Calculated properties

Within r2SCAN with independent particles and HSE06's gap, at long wavelengths, rutile MgF2 (based on the r2SCAN crystal structure) is found to have a RI of 1.37 and a birefringence of 0.0127. In experiments on it, the refractive index is 1.39 (at 500 nm, wavelength approximate) and the size of the birefringence is 0.012 (single crystal, at 589.3 nm). monoclinic Ba(N3)2 (P21/m) was studied in r2SCANh (remark: of the electrons alone, at long wavelengths), where its RI equals 1.69 and its birefringence equals 0.304. orthorhombic CuSO4 (Pnma) was studied in HSE06+D3 (remark: of the electrons alone, at long wavelengths), where its RI equals 1.73 and its birefringence equals 0.0204. In experiments on CuSO4 (Pnma), the refractive index is 1.733 (chalcocyanite, at 589 nm). orthorhombic BaHo2ZnO5 (Pnma) was studied in r2SCAN0 (remark: of the electrons alone, at long wavelengths), where its RI equals 1.96 and its birefringence equals 0.0152.